A Re atom occupying a Rh lattice site in rhodium aluminide (RhAl) in Pm-3m was studied in r2SCAN, where its partial charge on rhenium from Bader analysis equals -3.07 e, its Re site moment, m(Re) equals 0 Bohr magnetons, its defect relaxation volume equals 1.4 Å³, its nearest Re–Al separation equals 2.56 angstrom and its nearest Re–Rh separation equals 3.02 angstrom.
A Re atom occupying a Si lattice site in rhodium monosilicide (RhSi) in Pnma was studied in r2SCAN, where its partial charge on rhenium from Bader analysis equals 0.38 e, its Re site moment, m(Re) equals 0 Bohr magnetons, its defect relaxation volume equals 6.0 Å³, its nearest Re–Rh separation equals 2.43 angstrom and its nearest Re–Si separation equals 2.55 angstrom.